Task: estimate the DFT-LDA result for the (100) surface plane of NiCuSrP2 (space group No. 119) (12.0 Å film) (remark: doubtful: it includes the strain energy of another functional's geometry).
Answer: surface energy per unit area 1.23 J/m²

Q: What does MS1 give for the (110) surface of MgHfIr2 (space group Fm-3m) (4.5 Å film) (remark: doubtful)?
A: The electron work function is 4.41 eV.

Q: What does GGA-PBEsol give for Al4AgNi3 (space group No. 229)?
A: The theoretical band-gap energy is 0.00 eV.

Q: What does HSE06 hybrid DFT give for the point defect S_{Sb} in Ba2HgSbBi (space group No. 36) (1 in 6)?
A: The theoretical largest spacing between adjacent energy levels near the Fermi level is 0.243 eV and the theoretical gap between the highest occupied and lowest unoccupied levels is 0.000 eV.

Q: What does r2SCAN meta-GGA give for the (110) surface of InNiGe (space group F-43m) (10.4 Å film)?
A: The DOS near E_F (about ±0.2 eV) is 0.455 states/eV per atom.

Task: estimate the PBEsol+DMFT result for Ni5Pt6Si (space group No. 65).
Answer: largest long-lived d-shell local moment in the paramagnetic state 0.403 μ_B, maximum instantaneous local moment of a d shell 1.065 μ_B and quasiparticle mass enhancement factor m*/m_b 1.826

Q: What does r2SCAN meta-GGA give for the (110) surface plane of W3Ta5 (space group No. 123) (11.4 Å film)?
A: The surface energy per unit area is 2.90 J/m².

Q: What does HSE06 hybrid DFT give for the (001) surface plane of Pd5Fe2 (space group No. 15) (7.0 Å film)?
A: The theoretical band-gap energy is 0.00 eV.

Task: estimate the HSE06 hybrid DFT result for the (10-10) surface plane of Au5Sc (space group No. 189) (17.3 Å film).
Answer: DOS near E_F (about ±0.2 eV) 0.388 states/eV per atom

Task: estimate the optB88-vdW result for the (100) surface of SrMgPd (space group Pnma) (15.0 Å film) (remark: doubtful).
Answer: DOS near E_F (about ±0.2 eV) 0.483 states/eV per atom

Q: What does WC give for the (11-20) surface of CdAl4Sb4S (space group R3m) (4.3 Å film) (remark: doubtful: it includes the strain energy of another functional's geometry)?
A: The surface energy per unit area is 0.51 J/m².

Q: What does GGA-PBEsol give for the (100) surface plane of VWO4 (space group No. 113) (9.4 Å film) (remark: doubtful: the cell isn't fully relaxed)?
A: The DOS near E_F (about ±0.2 eV) is 0.381 states/eV per atom.

Task: estimate the GGA-PBEsol result for the point defect Pt_{Pd} (12-fold site) in Pd3SrSi (space group No. 12) (1 in 18).
Answer: DOS near E_F (about ±0.4 eV) 0.382 states/eV per atom

Q: What does rMS-RPBEl give for AlAg3Au4 (space group No. 123)?
A: The theoretical band-gap energy is 0.00 eV.

Task: estimate the GGA-PBEsol result for a (100) film of TaWMo (about 13 Å thick).
Answer: DOS near E_F (about ±0.2 eV) 0.817 states/eV per atom

Task: estimate the r2SCAN+D3(BJ)-ATM+SOC result for the (100) surface of Y5Bi4Se (space group I4/m) (19.4 Å film) (remark: doubtful).
Answer: DOS near E_F (about ±0.2 eV) 0.320 states/eV per atom

Task: estimate the HSE06 hybrid DFT result for the (100) surface of HfNi2B2 (space group I4/mmm) (10.2 Å film).
Answer: electron work function 4.34 eV

Q: What does LAK give for BiCdRbBr2Cl4 (space group No. 5) (remark: doubtful: it includes the strain energy of another functional's geometry)?
A: The ΔH_mix relative to RbCdBiBr6 (P312) and RbCdBiCl6 (P312) is -1.904 meV per atom.

Task: estimate the PET-OMat-S (machine-learned potential) result for the point defect Ta_{Sc} in In3Sc2La (space group No. 123) (1 in 8).
Answer: energy of substitution 2.20 eV

Q: What does HSE06 hybrid DFT give for the (010) surface plane of HfBi2FeO6 (space group No. 14) (12.0 Å film)?
A: The largest local magnetic moment (spin contribution) is 3.510 μ_B.

Q: What does GGA-PBEsol give for the (110) surface plane of GaZr3N (space group No. 63) (12.9 Å film)?
A: The theoretical band-gap energy is 0.00 eV.

Q: What does r2SCAN meta-GGA give for the neutral point defect Vac_{Sn} (next to 2 Mg and 10 Sn) in Sn5Mg (space group No. 189) (36-atom cell, Mg-rich) (remark: doubtful: the cells may differ in a second way, such as a distortion that only some of them made, so their differences needn't come from the stated change)?
A: The E_form is 0.28 eV.

Task: estimate the GGA-PBEsol result for VBa2O4 (space group No. 14).
Answer: DOS near E_F (about ±0.4 eV) 0.359 states/eV per atom, spin polarization near the Fermi level 88.99 % and largest local magnetic moment (spin contribution) 0.660 μ_B

Q: What does HSE06 hybrid DFT give for a thin (100)-oriented layer of InAu2Ni (about 8 Å thick ({110} on the underlying tetragonal axes), with Ag for the outermost In) (remark: doubtful)?
A: The DOS near E_F (about ±0.2 eV) is 0.367 states/eV per atom.